DFT results

PET-OMAD-S (machine-learned potential) gives Ti5Se3S in Cm a G_Hill of 51.05 GPa, an E_Hill of 128.6 GPa, a largest normal-mode wavenumber at the simulation cell's Brillouin-zone center of 351.9 1/cm, an excess enthalpy over a mechanical mixture of I4/m Ti5Se4 and I4/m Ti5S4 of 1.660 meV per atom, a Hill-averaged Poisson ratio of 0.260 and an isotropic aggregate VP of 5.364 km/s. vdW-DF-C09 gives a Cd-for-In substitution (Cd_In) in Au3In3Sb in R-3 (substitution level 1/12) (remark: doubtful: it includes the strain energy of another functional's geometry) a ΔE_sub of 0.1 eV. PBEsol gives Ru5RhPt2 in P3m1 a computed bandgap energy of 0.0 eV. HSE06 predicts that a film, in (10-10) orientation, of TaPd3 (approximately 14 Å in thickness, {10-10}-oriented with respect to the parent hexagonal axes) has a density of states within about 0.2 eV of the Fermi energy of 0.431 states/eV per atom. HSE06 gives the (101) surface of Rb2TeAt6 in I4/m (20.2 Å film) a nearest-neighbor distance averaged over all atoms of 3.225 Å, a film thickness t from the outermost nuclear positions of 17.82 Å and a minimum atomic pair distance r_min of 3.028 Å. PET-OMat-S+D3(BJ) (machine-learned potential) gives a two-dimensional structure of W5S7Se3 in Cm (1L) a cleaving energy of 0.5 J/m^2. r2SCAN predicts that W substituting for Hf (site 1 of 3) in Hf3VN4 in R-3m (5.56% W) has a density of states within about 0.4 eV of the Fermi energy of 0.381 states/eV per atom. r2SCAN predicts that a film, in (110) orientation, of Ca3Ga4Si2 (roughly 8 angstroms thick, using the ordered phase's crystallographic axes, outermost calcium atoms replaced by lithium) has a WF of 4.0 eV. HSE06 gives a N-for-O substitution (N_O) (site 3 of 3) in MgY2HfO6 in P21/c (substitution level 1/24) a ΔE_sub of 5.7 eV. r2SCAN gives the (100) FePt2Ni6 surface in C2/m (film 7.7 angstroms in thickness) a WF of 4.5 eV. MACE-MPA-0 (machine-learned potential) gives Ag12SiGeS2O16 in I-4m2 a G_Hill of 20.91 GPa, an E_Hill of 56.83 GPa, a largest normal-mode wavenumber at the simulation cell's Brillouin-zone center of 977.6 1/cm, an excess enthalpy over a mechanical mixture of I41/amd Ag6SiSO8 and I41/amd Ag6GeSO8 of 0.263 meV per atom, a Hill-averaged Poisson ratio of 0.359 and an isotropic aggregate VP of 3.932 km/s. WC gives a neutral B-on-Ga antisite in GaAlBP3 in P3m1 (54-atom cell, from the pure elements) (remark: doubtful: it includes the strain energy of another functional's geometry) a formation enthalpy of 0.3 eV. r2SCAN gives Ti5Ru4Ga in P4/mmm a density of states within about 0.4 eV of the Fermi energy of 0.538 states/eV per atom. r2SCAN predicts that the (11-20) In5P3As2 surface in R-3m (film 3.9 angstroms in thickness) has a nearest-neighbor distance averaged over all atoms of 2.545 Å, a film thickness t from the outermost nuclear positions of 2.447 Å and a minimum atomic pair distance r_min of 2.515 Å. r2SCAN predicts that Pt substituting for Au in LaAuS2 in R-3m (1 in 7) has a net μ_spin per cell of 0.999 μ_B and a largest local magnetic moment (spin contribution) of 0.580 μ_B. optB86b-vdW gives a Br-for-Se substitution (Br_Se) (site 2 of 3) in a sheet of Hf2PtSe3Te3 (substitution level 1/9) (remark: doubtful) a WF of 5.3 eV.